According to DFT-r2SCAN, an O atom (bonded to 3 Ga at 1.91 to 1.97 Å) in a-InGaZnO (In:Ga:Zn = 2:2:1) (quenched structure 5, no defects) (remark: such values missed their lab check; a learned potential made the glass) has a quadrupole coupling C_Q of ¹⁷O of 4.83 MHz and a field-gradient asymmetry η of 0.44.
At the ωB97M-V/SMD//B3LYP-D4 level, Ti–N bond cleavage in Ti(OH)3-NHTi(OH)3 (a cluster model of the oxidized titanium nitride surface) by F⁻ in aqueous solution (pathway with the entering group first bound to the metal, at 1 M etchant with 3 more explicit waters) (remark: this method missed its lab check; the metal has fewer neighbors than in many solids, so may react far more easily than its film; the metal may hold too few waters; ωB97M-V's barriers on metals are below measured ones; forms with a further bridge, which can be much lower, were left out) shows a gas-phase electronic part of the Gibbs energy barrier at 25 °C of -6.5 kJ/mol, a continuum solvation part of the Gibbs energy barrier at 25 °C of 33.3 kJ/mol, a zero-point part of the Gibbs energy barrier at 25 °C of -8.5 kJ/mol, a thermal enthalpy part of the Gibbs energy barrier at 25 °C of -1.3 kJ/mol and an entropic (-TΔS) part of the Gibbs energy barrier at 25 °C of 2.7 kJ/mol.
At the DFT-r2SCAN level, an O atom (bonded to 3 In; 3.81 Å from the defect) at an O vacancy holding one H (charge -1; as H on metal; the missing O was bonded to 3 In and 1 Zn; nearest metals In at 2.0 Å, In at 2.1 Å, Zn at 2.3 Å, In at 2.5 Å and Zn at 3.3 Å) in a-InGaZnO (In:Ga:Zn = 2:1:1) (remark: not checked against measurements; a learned potential made the glass; it may ionize in a larger cell; metals trap two of the electrons, and in HSE06 such forms are almost never as stable as charge +1; includes a lasting rearrangement of the glass; without the cell's charged background, about 0.2 eV higher per unit of positive charge; with the core hole its sign may differ) shows an initial-state O 1s binding-energy shift (relative to its element's mean in the defect-free film) of -0.54 eV and an initial-state O 1s binding-energy shift (relative to the same atom without the defect) of 0.21 eV.
At the r2SCAN-D4//ωB97X-D3(BJ) level, dissociative ionization of gaseous SOF into SO + F⁺ + 2 e⁻ by electron impact (remark: not checked against measurements) shows a thermochemical threshold energy at 0 K of 21.20 eV.